DFT results

formula; space group; theory; remark; mixing energy relative to GaInAsSb and GaInPSb in the P3m1 structure [meV per atom]
Ga4In4AsP3Sb4; P3m1, No. 156; B3LYP; doubtful: it includes the strain energy of another functional's geometry; 0.455